Computed values

Crystal	Symmetry	Functional	Remark	ΔE relative to C2221 [meV/atom]
quartz (SiO2)	P3_221, #154	WC	doubtful: it includes the strain energy of another functional's geometry	3.19
tetragonal BaTiO3	-	LAK	doubtful: it includes the strain energy of another functional's geometry	3.23